N at the Σ5 (310)[001] symmetric tilt grain boundary in bcc Mo (one solute atom per 0.78 nm²) was studied in DFT (r2SCAN) (remark: not checked against measurements), where its E$_{FS}$^seg (interstitial site in bulk Mo, solute unmoved by the cleavage, negative = binding) equals -2.82 eV.

Within DFT (r2SCAN), B at the coincidence interface of Mo(110) with N-terminated WC-type TaN(0001) (one solute atom per 1.05 nm², matched at 15:14 surface cells, rotated by 0.4°, TaN strained by 1.4% and -0.7%) (remark: not checked against measurements; an idealized interface, with no sites tried inside the TaN; the fracture surfaces are metastable) is found to have an E$_{FS}$^seg, bulk Mo interstitial site to Mo fracture surface (negative if bound) of -2.75 eV.